Within r²SCAN, Ti6Sb2H (P-4m2) is found to have a cell volume per atom of 16.0 Å³/atom.
NiIn2 (Fm-3m) was studied in r²SCAN, where its cell volume per atom equals 19.5 Å³/atom.
Within r²SCAN, Ti4Be3Si3 (P21/m) is found to have a cell volume per atom of 13.1 Å³/atom.
ThPt2Ge2 (P4/nmm) was studied in r²SCAN, where its cell volume per atom equals 19.1 Å³/atom.
Within r²SCAN, VCu4Al (F-43m) is found to have a cell volume per atom of 12.9 Å³/atom.
Within r²SCAN, KTi4As5 (P-6m2) is found to have a cell volume per atom of 19.8 Å³/atom.
Within r²SCAN+rVV10, Rb3Mg2HgBi3 (Cmme) is found to have a cell volume per atom of 35.3 Å³/atom.
Within r²SCAN0, CsBrO3 (R3m) is found to have a cell volume per atom of 19.9 Å³/atom.